Simulation summary

single Ru adatom on a pseudomorphic Ag bilayer on Ru(0001) | r2SCAN+rVV10 (remark: not checked against measurements; the adatom is only metastable, as it can enter the surface; the adatom is metastable, as it's lower once it enters or rearranges the surface; the added element's arrangement is assumed) | hopping barrier along the easiest diffusion direction 0.038 eV
Zr monomer on bare GaN(10-10) | PBEsol (remark: the same calculation in r2SCAN+rVV10 missed its lab check on barriers; the adatom is metastable, as it's lower once it enters or rearranges the surface; assumes that the spin changes freely along the path) | hopping barrier along the easiest diffusion direction 1.703 eV | hopping diffusion barrier along the second easiest direction 3.895 eV
isolated Ir adatom on Nb(110) | RPBE (remark: the same calculation in r2SCAN+rVV10 missed its lab check on barriers) | hopping barrier along the easiest diffusion direction 0.582 eV
a single Co adatom on Ir(111) with a quarter monolayer of C | PBEsol (remark: not checked against measurements; the added element's arrangement is assumed) | hopping barrier along the easiest diffusion direction 1.821 eV